Calculations on the etch step (*Si)GeH2Cl → *SiH + GeHCl(g) (GeHCl leaving) on H-terminated Si(111) (one H per surface Si atom) (1.15 nm² cell) with HSE06-D3(BJ)//r2SCAN+rVV10 with a CCSD(T) cluster correction (remark: r2SCAN+rVV10 missed its lab check on barriers; a lower path may exist; the products lie above the transition state; the saddle covers only part of the step) yield an energy barrier of 1.60 eV and an overall barrier height (greatest energy of any state above any preceding one, desorption steps included) of 1.67 eV.